{"compound": "monoclinic HfO2", "space_group": "P21/c", "system": "Al on Hf's site next to interstitial H, net spin 1 μB at charge +1 and 0 μB at charge 0", "method": "HISS + one-dimensional multiphonon theory with HSE06 coupling", "remark": "the same atoms are lower as another defect; the host also self-traps holes; such values missed their lab check badly, and real capture can be far faster", "direct multiphonon hole capture cross-section at 300 K, charge state 0 [cm²]": 3.3e-15}
{"compound": "4H-SiC", "space_group": "P63mc", "system": "Co on Si's site, on the hexagonal site of Si, net spin 4 μB at charge -1 and 3 μB at charge -2", "method": "HSE06 + one-dimensional multiphonon theory", "remark": "the spin is unsure; other routes probably dominate; such values missed their lab check badly, and real capture can be far faster", "direct MPE electron capture cross section at 300 K (initial charge -1) [cm²]": 4.1e-22, "direct MPE electron capture cross section at 150 K (initial charge -1) [cm²]": 9.1e-23, "direct MPE electron capture cross section at 450 K (initial charge -1) [cm²]": 1.3e-21, "direct multiphonon electron capture coefficient at 300 K for the defect in charge state -1 [cm³/s]": 8.2e-15, "activation energy of the electron capture cross-section near 300 K, charge state -1 [eV]": 0.06}
{"compound": "beta-silicon nitride", "system": "Pt at an interstitial site, total magnetic moment 0 μB for q = 0 and 1 μB for q = -1", "method": "HISS + one-dimensional multiphonon theory with HSE06 coupling", "remark": "one charge is never the lowest (negative U); such values missed their lab check badly, and real capture can be far faster", "direct MPE electron capture cross section at 300 K (initial charge 0) [cm²]": 5.4e-16}
{"compound": "hexagonal gallium nitride", "system": "F atom occupying a N lattice site, total magnetic moment 0 μB for q = +2 and 1 μB for q = +1", "method": "r2SCAN + one-dimensional multiphonon theory with HSE06 coupling", "remark": "one charge is never the lowest (negative U); one vibration describes it poorly; from an extrapolated curve; near or past the s-wave limit, so it only shows fast capture; such values missed their lab check badly, and real capture can be far faster", "direct MPE electron capture cross section at 300 K (initial charge +2) [cm²]": 3.1e-15}